ZrNiGe (space group Pnma) | GGA-PBE | net moment 0.0 μB/atom